First-principles data

With a collision-limit estimate on CCSD(T)//PBE0-D3(BJ), we obtain for the gas-phase reaction GeCl2(PH3) → GeCl2 + PH3 (remark: not checked against measurements; at the collision or kT/h limit) a log10 of the upper limit to the high-pressure-limit rate constant (s⁻¹) at 200 °C of 13.0, a log10 of the upper limit to the high-pressure-limit rate constant (s⁻¹) at 300 °C of 13.1 and a log10 of the upper limit to the high-pressure-limit rate constant (s⁻¹) at 400 °C of 13.1.